Computed values

[r2SCAN+rVV10] Zn2PI (space group Pna2_1): mass per unit volume = 4.73 g/cm^3, E_hull (compound itself excluded from the hull) = -6 meV atom⁻¹, cohesive energy E_c = 2.52 eV per atom
[r2SCAN+U] lutetium manganite (LuMnO3) (space group Pnma): mass per unit volume = 8.38 g/cm^3, E_hull (compound itself excluded from the hull) = 34 meV atom⁻¹
[DFT-r2SCAN] Mg4Hg2Si (101) surface (space group P4/mmm): workfunction = 3.57 eV
[r2SCAN+U] Mg10Ni9O21 (space group P-3c1): shear modulus = 108 GPa, E = 268 GPa